With r²SCAN, we obtain for the neutral lanthanum vacancy in LaAu₂Ge₂ (space group P4/nmm) (40-atom cell, from the pure elements) an E_f of 4.4 eV.
With GGA-PBEsol, we obtain for HfMoN₂ (space group P6̄m2) a N(E) within ~0.4 eV of EF of 0.440 states/eV per atom.